Computed values

ScYSrTe4 [#62] by HSE → calculated minimum direct energy gap 1.29 eV
SnPdS [#198] by HSE → calculated minimum direct energy gap 0.69 eV, calculated band gap in the presence of spin-orbit coupling 0.31 eV
alpha-caesium perrhenate [#141] by HSE → calculated minimum direct energy gap 5.89 eV
GaZn2AgS4 [#121] by HSE → calculated minimum direct energy gap 2.72 eV, calculated band gap in the presence of spin-orbit coupling 2.71 eV